crystal & space group & method & effective hole mass parallel to the ab plane [mₑ] & effective hole mass along the crystallographic c axis [mₑ] \\
\hline
YCoTeO$_{6}$ & P$\bar{3}$1c & r2SCAN+U & 7.7 & 3.9 \\